First-principles data

PBE+D3(BJ) run on 1T-HfSe2 (P-3m1) finished: density = 7.667 g/cm³, mean distance to the nearest neighbour = 2.670 Å, lattice constant a = 3.719 Å, lattice constant c = 6.084 Å, mean distance from the Hf site to its 6 nearest neighbours = 2.670 Å; vs lab value: density = 7.46 g/cm³, a = 3.75 Å (hexagonal)
DFT-r2SCAN run on M-type LuTaO4 (C2/c), at 5 GPa finished: density = 10.02 g/cm³, mean distance to the nearest neighbour = 1.952 Å, shortest distance from Ta to another atom = 1.863 Å; vs lab value: LuTaO4 (phase not stated) at ambient pressure: density = 9.75 g/cm³